Computed values

The (001) surface of tetragonal MgFe₄Sn₆ (space group I4̄2m, no. 121) (9.5 Å film) was studied in GGA-PBEsol, where its surface formation energy equals 1.12 J/m².
Within r²SCAN, the As_Te defect in a sheet of Ga₂S₂Te (1 in 12) is found to have an average DOS within approximately ±0.4 eV of the Fermi level of 0.195 states/eV per atom.